First-principles data

crystal  theory  remark  formation energy taking CH4(g), NH3(g) and H2(g) as reference states [eV]
CH3C(N)NCCH2 adsorbed on Cu(111)  r2SCAN+rVV10//rev-vdW-DF2  the same calculation in rev-vdW-DF2 missed its lab check  6.75